{"compound": "SnSbAs", "space_group": "#44", "method": "r²SCAN+rVV10", "interband imaginary permittivity ε″ at 3 eV": 16, "interband imaginary permittivity ε″ at 5 eV": 5.0}
{"compound": "CuRuTi2", "space_group": "#123", "method": "r2SCAN meta-GGA", "interband imaginary permittivity ε″ at 0.5 eV": 38, "interband imaginary permittivity ε″ at 0.75 eV": 33, "interband imaginary permittivity ε″ at 1 eV": 27, "interband imaginary permittivity ε″ at 1.25 eV": 27, "interband imaginary permittivity ε″ at 1.5 eV": 24, "interband imaginary permittivity ε″ at 2 eV": 20}
{"compound": "Mg6YCa5", "space_group": "#71", "method": "r2SCAN meta-GGA", "interband imaginary permittivity ε″ at 0.5 eV": 44, "interband imaginary permittivity ε″ at 0.75 eV": 20, "interband imaginary permittivity ε″ at 1 eV": 16, "interband imaginary permittivity ε″ at 1.25 eV": 12, "interband imaginary permittivity ε″ at 1.5 eV": 9.4, "interband imaginary permittivity ε″ at 2 eV": 9.7}
{"compound": "AlZn2Mn", "space_group": "#123", "method": "r2SCAN meta-GGA", "interband imaginary permittivity ε″ at 0.5 eV": 21, "interband imaginary permittivity ε″ at 0.75 eV": 17, "interband imaginary permittivity ε″ at 1 eV": 13, "interband imaginary permittivity ε″ at 1.25 eV": 17, "interband imaginary permittivity ε″ at 1.5 eV": 22, "interband imaginary permittivity ε″ at 2 eV": 19}
{"compound": "LaAuGa4", "space_group": "P21/m", "method": "r2SCAN meta-GGA", "interband imaginary permittivity ε″ at 3 eV": 14, "interband imaginary permittivity ε″ at 5 eV": 6.4}
{"compound": "Zn2AgRu", "space_group": "#123", "method": "r2SCAN meta-GGA", "interband imaginary permittivity ε″ at 0.5 eV": 6.9, "interband imaginary permittivity ε″ at 0.75 eV": 9.7, "interband imaginary permittivity ε″ at 1 eV": 16, "interband imaginary permittivity ε″ at 1.25 eV": 21, "interband imaginary permittivity ε″ at 1.5 eV": 22, "interband imaginary permittivity ε″ at 2 eV": 14}
{"compound": "Co2Si3", "space_group": "P-3m1", "method": "r2SCAN meta-GGA", "interband imaginary permittivity ε″ at 3 eV": 13, "interband imaginary permittivity ε″ at 5 eV": 9.6}
{"compound": "Mg4ScCa", "space_group": "#12", "method": "r2SCAN meta-GGA", "interband imaginary permittivity ε″ at 3 eV": 8.5, "interband imaginary permittivity ε″ at 5 eV": 2.6}
{"compound": "Ir2Mg2Sc", "space_group": "#65", "method": "r2SCAN meta-GGA", "interband imaginary permittivity ε″ at 3 eV": 9.5, "interband imaginary permittivity ε″ at 5 eV": 9.2}
{"compound": "NiLaSb2", "space_group": "#129", "method": "r2SCAN meta-GGA", "interband imaginary permittivity ε″ at 3 eV": 10, "interband imaginary permittivity ε″ at 5 eV": 9.9}
{"compound": "AlZn2Mg3", "space_group": "#227", "method": "r2SCAN meta-GGA", "interband imaginary permittivity ε″ at 3 eV": 8.5, "interband imaginary permittivity ε″ at 5 eV": 1.6}
{"compound": "GaIrEr", "space_group": "#62", "method": "r2SCAN meta-GGA", "interband imaginary permittivity ε″ at 3 eV": 17, "interband imaginary permittivity ε″ at 5 eV": 7.7}
{"compound": "GaY6Te5", "space_group": "#12", "method": "r²SCAN+rVV10", "interband imaginary permittivity ε″ at 3 eV": 4.8, "interband imaginary permittivity ε″ at 5 eV": 8.0}
{"compound": "Al5Pd2Hf", "space_group": "#139", "method": "r2SCAN meta-GGA", "interband imaginary permittivity ε″ at 0.5 eV": 23, "interband imaginary permittivity ε″ at 0.75 eV": 20, "interband imaginary permittivity ε″ at 1 eV": 29, "interband imaginary permittivity ε″ at 1.25 eV": 31, "interband imaginary permittivity ε″ at 1.5 eV": 32, "interband imaginary permittivity ε″ at 2 eV": 27}
{"compound": "Ca2GeN2", "space_group": "#64", "method": "r2SCAN meta-GGA", "interband imaginary permittivity ε″ at 0.5 eV": 21, "interband imaginary permittivity ε″ at 0.75 eV": 6.8, "interband imaginary permittivity ε″ at 1 eV": 2.7, "interband imaginary permittivity ε″ at 1.25 eV": 1.0, "interband imaginary permittivity ε″ at 1.5 eV": 0.74, "interband imaginary permittivity ε″ at 2 eV": 1.6}
{"compound": "SnAuPdLa", "space_group": "#187", "method": "r2SCAN meta-GGA", "interband imaginary permittivity ε″ at 3 eV": 11, "interband imaginary permittivity ε″ at 5 eV": 8.3}